DFT-r2SCAN run on ordered Ba0.875Sr0.125S in No. 187 finished: volume = 32.0 Å³/atom
DFT-PBEsol run on Os4YLa in No. 216, neutral La vacancy defect (Vac_La), supercell of 48 atoms finished: density of states within about 0.4 eV of the Fermi level = 1.134 states/eV per atom
DFT-HSE06 run on NbMnAs in P-62m, (10-10) surface, 5.6 Å film (remark: not the ground state) finished: density of states within about 0.2 eV of the Fermi level = 0.319 states/eV per atom, spin polarisation near the Fermi level = 4.62 %, largest spin moment on one atom = 3.975 μB
DFT-HSE06 run on α-plumbous oxide in No. 129, Y replacing Pb (Y_Pb), 1-in-16 replacement finished: calculated widest gap near the Fermi level = 1.771 eV, calculated gap between filled and empty levels = 0.022 eV, net spin moment of the cell = 0.999 μB, largest spin moment on one atom = 0.173 μB; vs observed: undoped PbO (α, P4/nmm): band gap = 1.96 eV (direct)
DFT-PBEsol run on Pd3NiSb8 in R-3 finished: density of states within about 0.4 eV of the Fermi level = 0.357 states/eV per atom
DFT-PBEsol run on silver aluminium oxide in No. 33, H replacing O (H_O) (2-fold site), 1-in-16 replacement finished: substitution energy = 4.40 eV
DFT-PBEsol run on BiGaCsH in No. 156 finished: shear modulus (Hill average) = 12.94 GPa, Young's modulus (Hill average) = 32.72 GPa, elastic constant C11 = 54.91 GPa, elastic constant C12 = 19.03 GPa, elastic constant C13 = 11.83 GPa, elastic constant C33 = 27.67 GPa
DFT-r2SCAN run on PdPt6Mg in No. 225, neutral Pd vacancy defect (Vac_Pd), supercell of 32 atoms finished: density of states within about 0.4 eV of the Fermi level = 0.930 states/eV per atom
DFT-r2SCAN run on WNbTa2C4 (110) in No. 99, 8.8 Å thick finished: work function = 3.70 eV
optPBE-vdW run on RbMgCrBr6 in P312 (remark: doubtful: it includes the strain energy of another functional's geometry) finished: formation energy = -1.53 eV/atom
DFT-HSE06 run on calcium difluoride in No. 225, Ti replacing Ca (Ti_Ca), 1-in-16 replacement finished: lattice constant a = 5.448 Å, mean distance from the doped site to its 8 nearest neighbours = 2.291 Å, change in volume per atom = -1.053 %
DFT-PBEsol run on ZnAgYLa (110) in No. 216, 7.7 Å thick finished: surface energy = 0.98 J/m2
DFT-PBEsol run on NaRhF6 in Fm-3m finished: net magnetic moment = 0.25 μB/atom
PET-MAD-S 1.6 (machine-learned potential) run on Nb3TiC2As2 in No. 156 finished: volume = 14.1 Å³/atom
DFT-HSE06 run on Al3In4Sb7 in No. 8, Se replacing Sb (Se_Sb) (site 7 of 7), 1-in-21 replacement (remark: doubtful: the cell, or its vacuum, may be too small for this result) finished: calculated widest gap near the Fermi level = 0.436 eV
DFT-PBEsol run on Al5Ga4Zn in No. 2, Ge replacing Ga (Ge_Ga) (site 2 of 2), 1-in-20 replacement finished: substitution energy = 0.28 eV
r²SCAN+rVV10 run on AlGaSrSe4 (101) in No. 125, 7.2 Å thick finished: surface energy = 0.74 J/m2
DFT-HSE06 run on Ga5N2P2As in No. 44 finished: lattice constant a = 3.653 Å, lattice constant b = 3.654 Å, lattice constant c = 24.98 Å, density = 5.114 g/cm³, mean distance to the nearest neighbour = 2.188 Å, shortest distance between two atoms = 2.034 Å
r²SCAN+D3(BJ) run on Ga2In6Te5SeS2 in No. 8 finished: calculated band gap = 0.30 eV
r²SCAN+D4 run on Cd2HgSe3 in R3 finished: calculated widest gap near the Fermi level = 0.458 eV, calculated gap between filled and empty levels = 0.458 eV
DSH run on shcherbinaite (divanadium pentoxide) finished: calculated widest gap near the Fermi level = 4.209 eV, calculated gap between filled and empty levels = 4.209 eV; vs observed: band gap = 2.1 eV
DFT-r2SCAN run on Ni9Co3Fe2Mn2 in No. 25, Pd replacing Ni (Pd_Ni) (site 9 of 9), dopant: Pd, 11.1% finished: density of states within about 0.4 eV of the Fermi level = 0.540 states/eV per atom, spin polarisation near the Fermi level = -45.26 %, net spin moment of the cell = 24.18 μB, largest spin moment on one atom = 3.659 μB
DFT-HSE06 run on PbCdK2O4 in No. 10, neutral interstitial H atom (H_i), supercell of 32 atoms (remark: doubtful) finished: calculated widest gap near the Fermi level = 1.661 eV
DFT-r2SCAN run on MoWNbTa (110) in No. 99, 6.8 Å thick finished: work function = 4.73 eV
MACE-MPA-0 (machine-learned potential) run on Co6Ta2B (111) in No. 225, 4.2 Å thick finished: surface energy = 2.44 J/m2
DFT-PBEsol run on tribarium tungstate (010) in No. 12, 9.1 Å thick finished: calculated band gap = 2.12 eV
DFT-r2SCAN run on CuAu2 (001) in No. 139, 5.7 Å thick finished: work function = 4.94 eV
HSE12 run on Bi2ZnPd9 in No. 123, neutral antisite Zn on the Bi sublattice (Zn_Bi), supercell of 24 atoms finished: density of states within about 0.4 eV of the Fermi level = 0.422 states/eV per atom
r²SCAN+D3(BJ) run on Bi2InSe4 in No. 166, 2D sheet, 2-layer finished: mean distance to the nearest neighbour = 2.864 Å, height between the outermost atoms = 23.33 Å, mean spacing of the layers = 13.02 Å
DFT-HSE06 run on InZnNi4Hf2, thin film exposing the (10-10) face, ca. 7 Å thick, outermost nickel exchanged for platinum finished: density of states within about 0.2 eV of the Fermi level = 0.535 states/eV per atom
vdW-DF3-opt1 run on La2BaO2 (101) in No. 139, 12.2 Å thick finished: density of states within about 0.2 eV of the Fermi level = 1.100 states/eV per atom
DFT-HSE06 run on AlIn7P7As in No. 6, neutral P vacancy defect (Vac_P) (site 6 of 7), supercell of 32 atoms finished: calculated gap between filled and empty levels = 0.000 eV